Compound, Symmetry, Theory, Formation energy [eV atom⁻¹], experimental value
orthorhombic dimolybdenum trisulfide (Mo2S3), Fmm2, rev-vdW-DF2, -0.29, "Mo2S3 (P21/m): formation enthalpy = -102 kcal/mol, or -0.8846 eV/atom (298 K)"
tetragonal Nb2MoO6, P4_2nm, DFT (r2SCAN), -2.55, -
orthorhombic Ta2WO7, Immm, r²SCAN+rVV10, -2.62, -
rhombohedral Cu4ZnO3, R-3m, DFT (r2SCAN), -0.70, -
YZn2AlSe5, R3m, optB86b-vdW, -1.00, -
orthorhombic MnFeSi5, Cmcm, DFT (r2SCAN), -0.14, -
monoclinic MgAl3GeN5, P2_1, DFT (r2SCAN), -1.26, -
orthorhombic BaCoZnAs2, Imma, DFT (r2SCAN), -0.66, -
rhombohedral Mg2MnSnO6, R3, r²SCAN+U+rVV10, -2.36, -
rhombohedral Co4NiIr5, R3m, DFT (r2SCAN), 0.03, -
tetragonal BaCo4N2, I4_1/amd, DFT (r2SCAN), -0.02, -
chalcopyrite-type LiPN2, -, r²SCAN+rVV10, -1.01, -
monoclinic Mo2NiPt3, Cm, DFT (r2SCAN), -0.32, -
SiBAsO6, P1, r²SCAN+rVV10, -2.22, -
orthorhombic Mg5CoFe12O24, Imm2, r²SCAN+U, -1.99, -
tetragonal strontium dihydride (SrH2), P4/nmm, DFT (r2SCAN), -0.63, SrH2 (Pnma): formation enthalpy = -43 kcal/mol (298 K)